Calculated properties

Crystal, Symmetry, Functional, Result
Nb2MoIrO8, Imm2, PET-OMat-S (machine-learned potential), average volume per atom 12 Å3/atom
SbTeSe4, #10, r2SCAN+D3(BJ), density 5.828 g cm⁻³; mean NN distance 2.793 Å